formula	system	experiment	theory	remark	highest optical phonon frequency at Γ [cm^-1]
rutile RuO2	uniaxial [001] strain of -1%	unstrained RuO2 (rutile, P42/mnm): highest zone-centre phonon 716 cm⁻¹ (single crystal, B2g, highest of Raman-active modes only, Raman scattering)	optB88-vdW	without LO-TO splitting	695